r2SCAN predicts that the B<sub>C</sub> defect in K<sub>2</sub>PtC<sub>2</sub> (space group #164) (x_B = 16.7%) has a theoretical widest band gap in the vicinity of the Fermi level of 0.813 eV and a theoretical highest occupied to lowest unoccupied eigenvalue gap of 0.000 eV.

PBE gives a 2D form of WSe<sub>2</sub> (tungsten diselenide) a theoretical widest band gap in the vicinity of the Fermi level of 1.547 eV and a theoretical highest occupied to lowest unoccupied eigenvalue gap of 1.547 eV.

LDA gives the F<sub>O</sub> defect (next to 2 Ti) in tetragonal lead titanate (space group #99) (substitution level 1/18) a theoretical widest band gap in the vicinity of the Fermi level of 1.801 eV and a theoretical highest occupied to lowest unoccupied eigenvalue gap of 0.000 eV.

r2SCANh predicts that the V<sub>O</sub><sup>×</sup> defect (site 3 of 3) in B-tantalum pentoxide (28-atom supercell) has a theoretical widest band gap in the vicinity of the Fermi level of 2.417 eV and a theoretical highest occupied to lowest unoccupied eigenvalue gap of 1.340 eV. When undoped Ta2O5 (phase not stated) is measured, the band gap is 4.2 eV (300 K).